DFT results

* Pt3 Rb2 Te4 [#69]: r2SCAN+rVV10 electron effective mass 0.50 m_e
* alpha-NaFeO2-type SrHfN2: r2SCAN electron effective mass 0.29 m_e
* Li3SnSb3Te7 [R3]: r2SCAN electron effective mass 0.23 m_e
* Se2 Tl1 Y1 [#194]: r2SCAN+rVV10 electron effective mass 0.51 m_e